Calculated properties

formula  space group  case  theory  remark  result
gaseous Ru(C6H6)2  -  name: bis(benzene)ruthenium  ωB97M-V//ωB97X-D3(BJ)  not checked against measurements; the ion is at best metastable  vertical photodetachment energy of the anion in its rearranged form 0.87 eV
aqueous cleavage of the In-O bond of In(OH)2(H2O)-OZn(OH)(H2O)2 (a cluster model of an oxide of In, Ga, Zn or Sn, such as IGZO or ITO) by HCl  -  3 further explicit waters, etchant at 1 mol/L, its parts already together, a path on which the metal first binds the new group  ωB97M-V/SMD//B3LYP-D4  this method missed its lab check; the change with temperature is unreliable; the metal has fewer neighbors than in many solids, so may react far more easily than its film; the metal may hold too few waters; ωB97M-V's barriers on metals are below measured ones; forms with a further bridge, which can be much lower, were left out  free energy of activation ΔG_act (80 °C, max. rise from reactants or any prior minimum) 29.6 kJ mol⁻¹; log10 of the reaction rate per bond in 1/s from the Eyring equation at 80 °C with the preassociated etchant complex at 1 M 8.5
gas-phase reaction [Ta(OH)5]2 → 2 Ta(OH)5  -  -  ωB97M(2)//PBE0-D3(BJ)  not checked against measurements  dissociation enthalpy ΔH at 298 K 159.3 kJ mol⁻¹
CoSi2 (cobalt disilicide)  -  close-packed ledge of type A, with a fourfold microfacet, on (111)-oriented surfaces, fluorite structure, unreconstructed, terrace ending in a whole Si-Co-Si layer, one layer high, from the vicinal (112) surface with terraces 8.7 Å wide, second lowest-energy edge termination in PBEsol at midway chemical potentials, whose least coordinated atom is Si with 5 neighbours, stoichiometric, for the Co atom with 7 neighbours within 2.76 Å  PBEsol  -  outward relaxation perpendicular to the vicinal surface relative to the bulk-terminated position 0.02 Å; average bond length change relative to bulk -0.3 %; mean energy of the filled d states (EF set to zero) -2.21 eV
gas-phase reaction SiCpMe3 → SiCpMe2 + Me  -  -  ωB97M(2)//PBE0-D3(BJ)  -  reaction enthalpy for bond cleavage at 298 K 392.2 kJ mol⁻¹
Ag at a Σ = 19 (116)[1-10] symmetric tilt GB in body-centred cubic Mo  -  substituting on the most compressed Mo site, one solute atom per 0.61 nm²  r2SCAN  this method missed its lab check  segregation energy from substitutional solution in bulk molybdenum (negative when the solute is bound) -0.73 eV
InGaZnO4 (indium gallium zinc oxide)  P2/m, No. 10  Ga on the Zn site next to the In vacancy, Ga and Zn ordered in rows, charge -1, spin 1/2, on the In site with 6 O at a mean 2.19 Å, about Cs symmetry, nucleus: Ga with 5 O at 1.87 to 2.17 Å, 3.7 Å from the atom with the most spin, mean of 2 alike  PBEsol on HSE06 geometries  -  nuclear quadrupole coupling constant (NQCC) of gallium-69 7.98 MHz; ∫(ρ↑ − ρ↓) dV over the atom's Voronoi cell 0.000 electrons
adlayer of Me-amd on Si-terminated NiSi2(111)  -  1.15 nm² cell, Me-amd: N,N'-dimethylacetamidinate  optB88-vdW//rev-vdW-DF2  not checked against measurements  E_f/adsorbate (mean) at 0.9 per nm², gas references CH4, NH3 and H2 2.89 eV; E_f/adsorbate (mean) at 1.7 per nm², gas references CH4, NH3 and H2 2.97 eV; E_f/adsorbate (mean) at 2.6 per nm², gas references CH4, NH3 and H2 3.08 eV; E_f/adsorbate (mean) at 3.5 per nm², gas references CH4, NH3 and H2 3.35 eV; E_f/adsorbate (mean) at 4.3 per nm², gas references CH4, NH3 and H2 3.83 eV